(010)-oriented MoO₃ surface (space group Ama2) | r2SCAN meta-GGA | surface energy γ: 0.09 J m-2
(211)-oriented cubic Laves phase CeOs₂ surface | r2SCAN meta-GGA | surface energy γ: 2.19 J m-2
(001)-oriented Cs₂GeSe₃ surface (space group C2/m) | r2SCAN meta-GGA | surface energy γ: 0.16 J m-2
(111)-oriented In₂SiF₆ surface (space group Fm-3m) | r2SCAN+rVV10 | surface energy γ: 0.16 J m-2
(110)-oriented Pd₄Pt₄Bi surface (space group I4/mmm) | r2SCAN meta-GGA | surface energy γ: 1.44 J m-2
Mg3Hf5O13 (space group P-1), (001) surface | r2SCAN meta-GGA | surface energy γ: 1.17 J m-2
(110)-oriented Ba₄GeP₄ surface (space group P-43n) | r2SCAN+rVV10 | surface energy γ: 0.95 J m-2
(013)-oriented VCoP surface (space group Pnma) | r2SCAN meta-GGA | surface energy γ: 2.43 J m-2